Computed values

Crystal	Symmetry	Case	Theory	Remark	Result
Hf₂Ge	I4/mcm, #140	Sb_Hf center, 1 out of 16	r²SCAN+SOC	-	electronic density of states near the Fermi level (within about 0.4 eV) 0.390 states/eV per atom
Ti2NbRu3	P4/mmm	Pd substituting for Ru (site 3 of 4), 4.17% Pd	r²SCAN	doubtful: the cells may differ in a second way, such as a distortion that only some of them made, so their differences needn't come from the stated change	electronic density of states near the Fermi level (within about 0.4 eV) 0.606 states/eV per atom
LaRhSi2	Cmcm	(001) surface, 4.2 Å film	GGA-PBEsol	-	electron work function 3.88 eV
diiron silicide (Fe₂Si)	P-3m1, #164	Bi_Si center, 1 out of 12	r²SCAN	-	lattice parameter a 3.998 angstrom; c lattice constant 4.984 angstrom; average nearest-neighbor distance at the 8-coordinate dopant site 2.635 angstrom; lattice volume change on a per-atom basis 8.368 %
ordered In₀.₂₅Ga₀.₇₅	P4mm, #99	-	GGA-PBEsol	-	lattice parameter a 4.144 angstrom; c lattice constant 4.616 angstrom
MoPt	Pmma	(110) surface, 8.1 Å film	rMS-RPBEl	-	electron work function 4.36 eV
Rb₃RhClF₅	Cm, #8	-	GGA-PBEsol	-	mean atomic volume 23.7 Å^3/atom
ZnHfN₂	I-42d, #122	Zn_Hf× center, supercell of 32 atoms	r²SCAN	-	average outward displacement of the defect's nearest neighbors -0.007 angstrom; greatest distance moved by any host atom 0.077 angstrom
Mn₈Co₄Si₃Ge	P-43m, #215	-	PET-OMat-S (machine-learned potential)	-	transverse acoustic velocity vT in polycrystalline form 3.763 km s⁻¹; ΘD (elastic) 555.2 K
MoIr₂Co	I4/mmm, #139	-	GGA-PBEsol	-	minimum optical phonon frequency ω_min at the Γ point (imaginary modes negative) 133.6 1/cm
Zr₄AsSe₃S₂	C2/m, #12	-	HSE	doubtful: it includes the strain energy of another functional's geometry	ΔEf -1.54 eV per atom
GaAl₃PSb₃(11-20) surface	R3m, #160	6.4 Å thick layer	HSE03+SOC	doubtful: this k-mesh is coarse for a metal	conduction band minimum below the vacuum level 4.79 eV
BiTeO3I	P21/c	Sb substituting for Bi, 1 in 4	r²SCAN+D3(BJ)	-	lattice parameter a 9.130 angstrom; b lattice parameter 7.143 angstrom; c lattice constant 7.971 angstrom; average nearest-neighbor distance at the 5-coordinate dopant site 2.333 angstrom; lattice volume change on a per-atom basis 0.025 %
LaPtGa3	Fmm2	-	r²SCAN	-	mean atomic volume 20.1 Å^3/atom
Sc₄SnGeN	Cmcm, #63	-	PET-MAD-S 1.6 (machine-learned potential)	-	transverse acoustic velocity vT in polycrystalline form 3.460 km s⁻¹; ΘD (elastic) 425.8 K
CsKCd₂P₂	P-3m1, #164	-	r²SCAN	-	hole effective mass (harmonic mean over directions) 0.139 m₀
In₃Al₃N₄As₂	Cm, #8	Va_N× center (next to 3 Al), 36-atom cell, chemical potentials of the pure elements	LDA	doubtful: it includes the strain energy of another functional's geometry	formation energy 0.56 eV
ordered CSi₀.₅Ge₂.₅	Pm, #6	-	r²SCAN+rVV10	doubtful: it includes the strain energy of another functional's geometry	energy relative to the composition-weighted average of CSi₃ and CGe₃ in their Pmmn forms 3.450 meV per atom
Mo₅Pt₄(110) surface	I4/mmm, #139	11.8 Å thick layer	r²SCAN	-	electronic density of states near the Fermi level (within about 0.2 eV) 0.994 states/eV per atom
Ti3AlC	Pm-3m	Sc substituting for Ti, 1 in 24	r²SCAN	-	electronic density of states near the Fermi level (within about 0.4 eV) 0.622 states/eV per atom
NbVO₄	Cmcm, #63	-	PBEsol+SOC	-	electronic density of states near the Fermi level (within about 0.4 eV) 0.480 states/eV per atom; maximum spin magnetic moment on a single atom 1.764 Bohr magnetons; max. abs. orbital moment on a single atom 0.065 Bohr magnetons
Ti₃Mo₁₃	Amm2, #38	Zr_Ti center (next to 12 Mo and 2 Ti), 1 out of 6	SOGGA	-	electronic density of states near the Fermi level (within about 0.4 eV) 0.631 states/eV per atom
Ca₂LaSe₃	P-3m1, #164	Bᵢ× center, 24-atom cell, chemical potentials of the pure elements	SOGGA	doubtful: it includes the strain energy of another functional's geometry	formation energy 3.06 eV
Zr₂PdAl	P4/mmm, #123	-	GGA-PBEsol	-	ΔEf -0.56 eV per atom